Computed values

| compound | case | functional | remark | result |
|---|---|---|---|---|
| WSi2 (C11b) (211) twin boundary with P on Si sites | Si substitutional site, 2.0 Å off the boundary plane, 1 solute/0.85 nm² | r²SCAN | not checked against measurements | segregation energy from a substitutional site in bulk WSi2 (negative if bound) -0.04 eV |
| Ru substituting for W at the tetragonal WSi2(110)/Ta-terminated WC-type TaN(0001) coincidence interface | solute coverage 1 atom per 0.71 nm², 4:9 coincidence cell, 0.2° rotation, TaN strained 3.1% and 2.3% | RPBE | not checked against measurements; an idealized interface, with no sites tried inside the TaN | segregation energy from a substitutional site in bulk WSi2 (negative if bound) (most stable site) -1.55 eV |